First-principles data

Task: estimate the HSE06 result for Sn3GeSi2N8 (Pm, No. 6).
Answer: calculated largest spacing between adjacent energy levels near the Fermi level 2.520 eV and calculated highest occupied to lowest unoccupied eigenvalue gap 2.520 eV

Task: estimate the HSE06 result for a two-dimensional structure of MoWS4 (Cm, No. 8) (1L nanosheet).
Answer: EA 3.83 eV

Task: estimate the rev-vdW-DF2 result for the point defect B_C (site 3 of 4) in Sn2Si3C4Ge (Cm, No. 8) (1 in every 12 substituted).
Answer: DOS within ~0.4 eV of E_F 0.059 states/eV per atom

Q: What does MACE-MPA-0 (machine-learned potential) give for the point defect Co_Fe in bcc Fe (Im-3m, No. 229) (1 in every 32 substituted)?
A: The substitutional energy is -0.14 eV.

Q: What does PBE give for CoCu2O3(100) surface (Pmmn, No. 59) (t_film = 3.8 Å) (remark: not the ground state)?
A: The IP is 5.85 eV.

Task: estimate the EAM (force field) result for AgMg3 (Immm, No. 71) (remark: doubtful: it relaxed to a cell whose proportions differ from the given one's by over 8%).
Answer: average volume per atom 21.2 Å³ per atom

Q: What does LAK give for GaInS2(100) surface (Pmn2_1, No. 31) (t_film = 3.8 Å) (remark: doubtful: it includes the strain energy of another functional's geometry)?
A: The surface energy γ is 0.16 J m⁻².

Q: What does LDA give for BiSnCuAu(11-20) surface (P3m1, No. 156) (t_film = 8.7 Å)?
A: The DOS within ~0.2 eV of E_F is 0.420 states/eV per atom.

Task: estimate the GLLB-SC result for wurtzite SiC(10-10) surface (13.3 Å slab, dangling bonds saturated with H).
Answer: calculated minimum direct energy gap 4.653 eV
Measurements on bulk SiC (3C, F-43m) find a smallest direct gap of 6.0 eV (298 K).

Task: estimate the PBE result for Sn2GeSi (P3m1, No. 156) (at a (0001) biaxial strain of -0.75%).
Answer: unit-cell parameter a 4.295 angstrom and lattice constant c 7.135 angstrom

Q: What does PBE+D3 give for beta-Ga2O3(100) surface (C2/m, No. 12) (t_film = 6.0 Å)?
A: The calculated energy gap is 2.26 eV.
Experimentally, bulk Ga2O3 (β, C2/m) has an optical gap of 4.7 eV (single crystal, (100) face, UV transmission).

Q: What does SevenNet-l3i5 (machine-learned potential) give for Pd4Pt2GeSi2 (Amm2, No. 38)?
A: The average volume per atom is 15.0 Å³ per atom.

Q: What does PET-OMat-S (machine-learned potential) give for Zn2Cu5(001) surface (C2/m, No. 12) (t_film = 5.8 Å)?
A: The surface energy γ is 1.54 J m⁻².

Task: estimate the rev-vdW-DF2 result for Al2CuIr (Cmme, No. 67).
Answer: DOS within ~0.2 eV of E_F 0.083 states/eV per atom

Task: estimate the PBE result for the point defect Cd_i× in Cd3SSe2 (I-4m2, No. 119) (30-site supercell).
Answer: calculated highest occupied to lowest unoccupied eigenvalue gap 0.478 eV

Task: estimate the revPBE result for the point defect Sb_Sn× (site 3 of 3) in Sn3Cu2Ag10Sb (Pm, No. 6) (32-site supercell).
Answer: DOS within ~0.4 eV of E_F 0.240 states/eV per atom

Q: What does PBEsol give for WC-type NbN(11-20) surface (t_film = 8.9 Å)?
A: The DOS within ~0.2 eV of E_F is 0.556 states/eV per atom.

Task: estimate the PBEsol result for RbTlCl3 (Fm-3m).
Answer: enthalpy of formation -1.30 eV/atom

Q: What does PBEsol give for Ga3AlN4 (Pm-3m, No. 221)?
A: The ρ_calc is 6.628 g/cm3, the avg. NN distance r_NN is 2.092 angstrom, the unit-cell parameter a is 4.183 angstrom, the mean bond length at the Al site for 6-fold coordination is 2.092 angstrom and the mean bond length at the Ga site for 6-fold coordination is 2.092 angstrom.

Task: estimate the PBE result for Ta (Im-3m).
Answer: DOS within ~0.4 eV of E_F 1.293 states/eV per atom

Task: estimate the PBE+D3 result for the point defect Ga_As× (next to 3 Ga and 1 In) in Ga2InAs3 (P3m1, No. 156) (24-atom supercell, referenced to the pure elements) (remark: doubtful: it includes the strain energy of another functional's geometry).
Answer: E_form 1.63 eV

Task: estimate the SCC-DFTB (tight binding) result for β-tin Si(110) surface (I4_1/amd, No. 141) (t_film = 21.9 Å).
Answer: surface energy γ 1.08 J m⁻²
When Si (Fd-3m) is measured, the surface energy is 1.81 J/m² (single crystal, (110) face, double cantilever beam).

Q: What does PBE give for Hf2TiSnO8 (P2)?
A: The mean bond length at the Ti site for 6-fold coordination is 2.000 angstrom and the mean bond length at the Sn site for 6-fold coordination is 2.084 angstrom.

Q: What does PBEsol give for the (100) surface of Na2MgCl4 (Pbam) (10.3 Å film)?
A: The calculated minimum direct energy gap is 3.929 eV.